* Σ73 (830)[001] symmetric tilt grain boundary in fcc Ir: r2SCAN d_min(Ir-Ir) 2.36 angstrom
* amorphous SiO2 with 4.1 OH per nm², etch step (*O)3SiF + PF3(g) → (*O)2SiF2 + *OPF2 (PF3 breaking the Si-O back bond), at the Si that starts bonded to F at 1.58, O at 1.60, O at 1.61 and O at 1.63 Å, whose 1.63 Å bond breaks, 1.45 nm² cell: transition-state theory on r2SCAN+rVV10 (remark: this method missed its lab check on barriers; one patch of a glass that a learned potential made; one site of one small amorphous model; the reference surface relaxed to a lower form; the surface is metastable, as it has a lower form) log10 of the elementary-step rate per free surface site in s⁻¹ from the gas at p = 1 Torr and T = 25 °C -26.6, log10 of the elementary-step rate per free surface site in s⁻¹ from the gas at p = 1 Torr and T = 250 °C -15.0, log10 of the elementary-step rate per free surface site in s⁻¹ from the gas at p = 1 Torr and T = 600 °C -8.6, log10 of the elementary-step rate constant in s⁻¹ from the adsorbed state at T = 25 °C -22.6, log10 of the elementary-step rate constant in s⁻¹ from the adsorbed state at T = 250 °C -8.3, log10 of the elementary-step rate constant in s⁻¹ from the adsorbed state at T = 600 °C -0.6